According to optB88-vdW on rev-vdW-DF2 geometries, an ordered monolayer of the amine C18H39N (R-NH2 → RNH2*, R = octadecyl) on clean β-Mo2N (001) surface (2-molecule cell, 3.69 molecules/nm²) (remark: not checked against measurements; r2SCAN+rVV10's magnetism here may be an artefact; the uncoated surface has a lower, rebuilt form) has an energy change per molecule on reaction of the gas with the uncoated surface (negative if energy is released) of -3.26 eV.
At the BEEF-vdW on rev-vdW-DF2 geometries level, an ordered monolayer of the carboxylic acid C19H38O2 (R-COOH → RCOO* + ½ H2, R = octadecyl) on Ru(0001) (clean surface) (1-molecule cell, 3.97 molecules/nm²) (remark: not checked against measurements) shows an energy change per molecule on reaction of the gas with the uncoated surface (negative if energy is released) of -2.22 eV and a Φ_bare of 5.23 eV.
According to rev-vdW-DF2, an ordered monolayer of the phosphonic acid C8H19O3P (R-PO(OH)2 → RPO3H* + ½ H2, R = octyl) on Ni(111) (clean surface) (1-molecule cell, 3.21 molecules/nm²) (remark: not checked against measurements) has an energy change per molecule on reaction of the gas with the uncoated surface (negative if energy is released) of -2.02 eV, an area-normalized reaction energy with respect to the uncoated substrate and the vapor (negative values favorable) of -6.5 eV/nm² and a Φ_bare of 5.38 eV.
According to optB88-vdW on rev-vdW-DF2 geometries, an ordered monolayer of the carboxylic acid C7HF5O2 (R-COOH → RCOO* + ½ H2, R = pentafluorophenyl) on unfunctionalized NiAl(110) (2-molecule cell, 4.33 molecules/nm²) (remark: not checked against measurements) has an energy change per molecule on reaction of the gas with the uncoated surface (negative if energy is released) of -2.29 eV.
According to BEEF-vdW on rev-vdW-DF2 geometries, an ordered monolayer of the carboxylic acid C8H8O2 (R-COOH → RCOO* + H*, R = benzyl, H* on a surface anion) on bare rutile SnO2(110) (2.33 molecules per nm², 1 per cell) (remark: not checked against measurements; sensitive to the slab's thickness) has an energy change per molecule on reaction of the gas with the uncoated surface (negative if energy is released) of -2.57 eV.
At the optB88-vdW on rev-vdW-DF2 geometries level, an ordered monolayer of the thiol C12H26S (R-SH → RS* + H*, R = dodecyl, H* on a surface anion) on bare La2O3(0001) in its hexagonal polymorph (2-molecule cell, 2.99 molecules/nm²) (remark: not checked against measurements; includes a rearrangement of the surface) shows an energy change per molecule on reaction of the gas with the uncoated surface (negative if energy is released) of -2.35 eV.
According to optB88-vdW on rev-vdW-DF2 geometries, an ordered monolayer of the thiol C11H22S (R-SH → RS* + ½ H2, R = undec-10-enyl) on bare RuAl(110) (3.19 molecules per nm², 2 per cell) (remark: not checked against measurements; r2SCAN+rVV10's magnetism here may be an artefact) has an energy change per molecule on reaction of the gas with the uncoated surface (negative if energy is released) of -3.11 eV.
According to optB88-vdW on rev-vdW-DF2 geometries, an ordered monolayer of the phosphonic acid C12H24F3O3P (R-PO(OH)2 → RPO3H* + H*, R = 12,12,12-trifluorododecyl, H* on a surface anion) on unfunctionalized AlN(10-10) (1-molecule cell, 3.24 molecules/nm²) (remark: not checked against measurements; protons moved, so the layer isn't quite the equation's product) has an energy change per molecule on reaction of the gas with the uncoated surface (negative if energy is released) of -8.06 eV.